{"formula": "S at the symmetric [12̄10] tilt grain boundary with (202̄1) boundary plane in hcp Ru", "case": "most stable solute configuration, Γ = 1/0.72 atoms/nm²", "xc": "r²SCAN", "solute-to-nearest-Ru distance for the S solute [angstrom]": 2.41, "Bader charge of the S solute [e]": -0.63, "Voronoi volume VV of solute S [Å³]": 13.5}
{"formula": "bare Ta(110)", "case": "reaction WCl5 → WCl4* + Cl* (dissociative adsorption), 1.23 nm² cell", "xc": "r2SCAN+rVV10", "remark": "other bonds change too", "ZPE(product) − ZPE(separated reactants) [eV]": 0.03}
{"formula": "gas-phase dissociation WO2(OtBu)2⁺ → WO2(OtBu)⁺ + OtBu", "xc": "ωB97M-V//ωB97X-D3(BJ)", "remark": "not checked against measurements", "reaction energy for dissociation at 0 K [eV]": 3.74}
{"formula": "amorphous mixed oxide of indium, gallium and zinc in the atomic proportions 4:1:1", "case": "O atom (bonded to 2 In and 1 Ga at 1.79 to 2.22 Å), sample 5, generated by quenching, no defect introduced", "xc": "r²SCAN", "remark": "such values missed their lab check; a learned potential made the glass; the sign means little, as η is near 1", "¹⁷O QCC (C_Q) [MHz]": -3.69, "quadrupolar asymmetry": 1}
{"formula": "gas-phase abstraction Cu(P(CH3)3)(acac) + Cl → Cu(CH3C(O)CHC(CH2)O)(P(CH3)3) + HCl", "case": "acac: acetylacetonate", "xc": "ωB97M-V//ωB97X-D3(BJ)", "Eckart tunneling correction factor for the highest transition state at 100 °C": 1, "Eckart tunneling correction factor for the highest transition state at 200 °C": 1, "Eckart tunneling correction factor for the highest transition state at 300 °C": 1, "Eckart tunneling correction factor for the highest transition state at 400 °C": 1}
{"formula": "Al(N(CH₃)₃)* decomposition to Al* and N(CH₃)₃* on aluminum-terminated Ni₂Al₃(101̄1)", "xc": "RPBE//rev-vdW-DF2", "remark": "this method puts whole depositions too far uphill", "ΔEr (each adsorbed species calculated separately) [eV]": 0.21}
{"formula": "Ga₂O₃ in the amorphous state", "case": "Ga atom (bonded to 5 O; 3.50 Å from the defect) at an O vacancy with one H 3.0 Å away (charge -1; as H on metal; the missing O was bonded to 3 Ga; the metals nearest to the vacant site are Ga at 1.0 Å, Ga at 1.8 Å, Ga at 2.5 Å, Ga at 3.0 Å and Ga at 3.2 Å)", "xc": "LAK on r2SCAN geometries", "remark": "such values missed their lab check; a learned potential made the glass; metals trap two of the electrons; includes a lasting rearrangement of the glass", "⁷¹Ga quadrupole coupling constant (C_Q) [MHz]": -21.4}
{"formula": "Si-C bond rupture in the SiF₃-C₆H₅ model cluster by HF₂⁻(aq), representing a pristine or plasma-processed low-k film", "case": "explicit solvation by 3 further H2O, 1 mol dm⁻³ etchant, by an associative mechanism", "xc": "r2SCAN-D4/SMD//B3LYP-D4", "remark": "this method missed its lab check; the change with temperature is unreliable", "log10 of the pseudo-first-order Eyring rate constant per bond in s⁻¹ at 80 °C and 1 mol/L etchant": 2.6}
{"formula": "amorphous mixed oxide of indium, gallium and zinc in the atomic proportions 2:1:3", "case": "O atom (bonded to 1 In, 1 Ga and 2 Zn; 2.80 Å from the defect) at an O vacancy holding one H (charge -1; as H on metal; the missing O was bonded to 2 In, 1 Ga and 1 Zn; nearest metals In at 1.8 Å, In at 2.2 Å, Ga at 2.4 Å, Zn at 2.8 Å and Zn at 3.4 Å)", "xc": "r²SCAN", "remark": "not checked against measurements; a learned potential made the glass; it may ionize in a larger cell; metals trap two of the electrons, and in HSE06 such forms are almost never as stable as charge +1; includes a lasting rearrangement of the glass; without the cell's charged background, about 0.2 eV higher per unit of positive charge; with the core hole its sign may differ", "initial-state ΔBE(O 1s) vs. the O mean in the defect-free film [eV]": 0.47, "initial-state O 1s core-level shift (CLS) from the same atom's binding energy in the pristine structure [eV]": 0.06}
{"formula": "Ge(100)-(2×1) with H-saturated dimers (1 H on each dimer Ge)", "case": "recoil ejection of GeH from the surface, surface-normal impulse toward the vacuum on all of GeH, linked to the slab by 3 Ge–Ge bonds, its Ge located 1.45 Å below the uppermost atom, 1.28 nm² cell at 0 K", "xc": "r²SCAN", "remark": "Bader's method divides the host's own bonds unreliably", "initial Bader charge of the Ge recoil atom [e]": 0.28, "average QTAIM charge of the Ge atoms directly bonded to it before the impulse [e]": 0.09}
{"formula": "zincblende gallium arsenide", "sg": "F4̄3m, no. 216", "case": "interstitial W atom, charge +3, spin 3/2, about Td symmetry, nucleus: As with 4 Ga at 2.44 to 2.45 Å, 8.52 Å from the atom with the most spin, mean of 12 alike", "xc": "HSE", "eQV_zz/h at the ⁷⁵As nucleus [MHz]": 9.15, "η_EFG": 0.22, "atomic spin population (Voronoi partitioning) [electrons]": 0.002}
{"formula": "Ruddlesden-Popper Sr5Ti4O13 with 1 Sn for Ti in 2 formula units", "case": "stress-free, space group P1", "xc": "GGA-PBEsol", "remark": "not checked against measurements", "lowest zone-centre optical mode frequency (44-atom cell, LO–TO splitting neglected) [1/cm]": 25, "Gamma-point frequency of the top optical branch (44-atom cell, nonanalytic term omitted) [1/cm]": 809}
{"formula": "reaction Si₃H₈* → SiH₃SiHSiH₃* + H* on Ni-terminated δ-Ni₂Si(100) (axes b < a < c) precovered with 2.9 CH₂CHCH₂ per nm²", "case": "A = 1.05 nm²", "xc": "optB88-vdW//rev-vdW-DF2", "remark": "the same calculation in rev-vdW-DF2 missed its lab check on clean surfaces' barriers; the layer rearranges into a higher form than its reference, and a lower one may exist; an adsorbate has partly split; it may split as it lands", "activation energy from the adsorbed reactant [eV]": 0.25}
{"formula": "non-crystalline Ga-Zn oxide of metal composition Ga:Zn = 1:1", "case": "O atom (bonded to 2 Ga and 1 Zn; 3.19 Å from the defect) at interstitial H (charge -1; as a hydroxyl; nearest metals Zn at 2.4 Å, Zn at 2.4 Å, Zn at 2.5 Å, Zn at 2.6 Å and Ga at 2.7 Å)", "xc": "LAK on r2SCAN geometries", "remark": "such values missed their lab check; a learned potential made the glass; metals trap two of the electrons; includes a lasting rearrangement of the glass", "¹⁷O QCC (C_Q) [MHz]": 5.92}
{"formula": "the reaction Al(Me-amd)Cl2* → AlCl2* + Me-amd* on Al/Ru-terminated RuAl(110)", "case": "Me-amd: N,N'-dimethylacetamidinate", "xc": "rev-vdW-DF2", "remark": "this method missed its lab check; the top lies below the separated reactants or products", "activation energy from the adsorbed reactant [eV]": 0.05, "transition-state level on the energy profile, with the gas-phase reactant as zero [eV]": -2.13}
{"formula": "bare InP(110)", "case": "surface In atom (bonded to 3 P, and to N of the adsorbate; 0.4 Å below the adsorbate-free surface's top heavy atom) beside the adsorbed product of the step Ti(NMe2)4 → Ti(NMe2)3* + NMe2*, coverage 0.68 per nm²", "xc": "r2SCAN ΔSCF on r2SCAN+rVV10 geometries", "remark": "its lab check passed, but had no case like this; the product may have lower forms", "indium 3d5/2 core-electron binding energy shift (ΔCEBE) from the same level in the substrate [eV]": -0.03, "initial-state contribution to the In 3d5/2 core-level shift relative to the substrate peak [eV]": -0.19, "In 3d5/2 core-level shift from the substrate line (final-state part only) [eV]": 0.16}